First-principles data

Crystal; System; Theory; Remark; Reaction energy (from the separated reactants to the adsorbed products) [eV]
bare Ru(0001); "reaction HfCp2Cl2 → C10H9Cl2Hf* + H* (by C-H scission; HfCp2Cl2 = dichlorobis(cyclopentadienyl)hafnium) at a full inhibitor layer of acetylacetone (enol) (bound by Hacac → C5H7O2* + ½ H2; 2.5 per nm²), 1.57 nm² cell"; optB88-vdW//r2SCAN+rVV10; "not checked against measurements; the inhibitors move aside, over an unknown barrier"; 0.13